First-principles data

* KCoMnF7 [C2/c, No. 15]: r2SCAN+U ΔEf -2.62 eV atom⁻¹
* CsCoO2 [Ima2, No. 46]: r2SCAN+U net magnetic moment μ 0.00 Bohr magnetons per atom
* 1T-PdS2: r2SCAN+rVV10 density 5.38 g/cm^3, E_compound − E_competing phases 93 meV per atom, atomisation energy per atom 3.78 eV atom⁻¹, total DOS at the Fermi energy 0.26 per eV per atom; vs experiment: PdS2 (Pbca): density 4.75 g/cm³
* K3BeH5 [I4/mcm], H vacancy: the study of a defect (r2SCAN+rVV10, against HSE06's band edges) formation energy of the defect with the Fermi level at mid-gap, under growth conditions that favour it 0.37 eV